First-principles data

[r2SCAN+rVV10] α-cristobalite SiO2(101) with a single-silanol density of 4.9 nm⁻², band of the bend of OH bonded to Si and Y (one mode per cell) at the reacting site after the step Y-O-H* + HfCl4 → Y-O-HfCl3* + HCl (earlier: YCp3 binds at O-H and loses Cp as CpH, then H2O replaces the grafted group's Cp with OH, releasing CpH (twice)), cell area 1.6 nm² (remark: not checked against measurements; one OH had gained or lost an atom beforehand, which the equation doesn't show; the product may have lower forms): IR intensity per cell with the field normal to the surface = 62 km/mol